rev-vdW-DF2 gives NH2 adsorbed on Ru(10-15) precovered with 0.6 cymene per nm² (1.69 nm² cell, cymene: p-cymene) (remark: the search may have missed a lower arrangement of the layer) a shortest N–Ru bond length between adsorbate and surface of 2.10 Å and a N–H bond distance in the adsorbate of 1.02 Å.